Computed values

Crystal & Space group & Case & Method & Remark & Result \\
\hline
monoclinic LiCsTeBr₄Cl₂ & C2, no. 5 & under 2 GPa & HSE06 & - & average electron effective mass 0.98 m₀ \\
Ga4SbAs3 & Cm & - & r2SCAN+SOC & - & V/N 24 Å^3/atom \\
TaNi7 & I4/mmm & - & PET-OMat-S (machine-learned potential) & - & enthalpy of formation -0.2 eV atom⁻¹ \\
monoclinic Ga₂TiF₈ & C2/m, no. 12 & - & GW (G₀W₀@r2SCAN) & - & calculated Eg 5.1 eV \\
Sc3HfCo4 & Pmmm & spins ferromagnetic & PBEsol & - & lattice parameter along the a axis 3.095 Å; b 4.360 Å; c 8.724 Å; mass per unit volume 7.746 g/cc; average nearest-neighbor distance 2.646 Å \\
Tm2O2Se & P-3m1 & - & HSEsol & - & V/N 16 Å^3/atom \\
AgCs₂SbCl₆ double perovskite & - & - & vdW-DF-cx & - & calculated direct gap Eg,dir 2.335 eV \\
trigonal Sn₂BaTe₃ & P3̄m1, no. 164 & +2.4% [0001] uniaxial strain, lateral dimensions fixed & HSE06 & - & calculated Eg 1.0 eV \\
cubic Cu₃MoTe₄ & P4̄3m, no. 215 & - & PBEsol & - & bulk modulus B0 37 GPa \\
tetragonal AgPd₃Hf₂ & P4mm, no. 99 & - & SevenNet-0 (machine-learned potential) & - & V/N 18 Å^3/atom \\
NiTi2Te4 & C2/m & - & vdW-DF-C09 & - & DOS within ~0.2 eV of EF 0.595 states/eV per atom \\
hexagonal BiIn₂Cu₆Sb & P6̄m2, no. 187 & - & rSCAN & - & calculated Eg 0.0 eV \\
tetragonal ZrSc₂As₃ & I4/mmm, no. 139 & at the lattice parameters of Sc₂TiAs₃ & r2SCAN & - & average nearest-neighbor distance 2.674 Å; average Zr-site bond length (6 nearest neighbors) 2.689 Å \\
hexagonal ZrS₂ & P6₃mc, no. 186 & - & LDA & - & V/N 21 Å^3/atom \\
C15 Co₂Ti & Fd3̄m, no. 227 & - & EAM (force field) & - & bulk modulus B0 158 GPa \\
tetragonal ScSbS & P4/nmm, no. 129 & at the lattice parameters of ScAsS & WC & doubtful: the k-mesh, or the interpolation on it, may be too coarse & DOS within ~0.2 eV of EF 0.092 states/eV per atom \\
Ni2In3 & P-3m1 & - & LDA (VWN) & - & DOS within ~0.2 eV of EF 0.339 states/eV per atom \\
monoclinic WAs₂ & C2/m, no. 12 & (100)-plane biaxial strain: +2.4%, cell clamped out of plane & PET-MAD-S 1.6 (machine-learned potential) & - & elastic strain energy 17.72 meV atom⁻¹; average in-plane stress (σxx + σyy)/2 (tensile > 0) 6.779 GPa \\
FeGaAl & Pmmm & - & LDA & - & enthalpy of formation -0.3 eV atom⁻¹ \\
orthorhombic Ga₃CoZr₄ & Pmm2, no. 25 & - & r2SCAN & - & DOS within ~0.2 eV of EF 0.651 states/eV per atom \\
trigonal ordered Ba₀.₅Ca₀.₅RuO₃ & P3m1, no. 156 & - & SevenNet-0 (machine-learned potential) & - & C11 75.06 GPa; C12 25.82 GPa; C13 11.32 GPa; C33 146.5 GPa; C44 -121.5 GPa \\
Ba2Zn2PBiO & Cm & - & PBEsol & - & V/N 24 Å^3/atom \\
rhombohedral WZr₄N₅ & R3̄m, no. 166 & - & MACE-MPA-0 (machine-learned potential) & without LO-TO splitting & highest-frequency Γ mode without LO–TO splitting 458 cm^-1 \\
α-As2Te3 & C2/m & +2% uniaxial strain along [001] & r2SCAN+D3(BJ) & - & distance from As to its farthest first-shell neighbor 2.997 Å; average Poisson strain -0.372 % \\